{"formula": "HgZn₃MnZr", "sg": "R3m, No. 160", "case": "under uniaxial strain of +2.4% in the [0001] direction, other dimensions fixed", "xc": "r2SCAN", "remark": "doubtful", "total energy per atom referenced to zero strain [meV/atom]": 3.541, "uniaxial stress σ (positive in tension) [GPa]": 2.417}
{"formula": "BiHgBaNa", "sg": "F4̄3m, No. 216", "xc": "GW (G0W0@r2SCAN)", "calculated energy band gap [eV]": 1.23}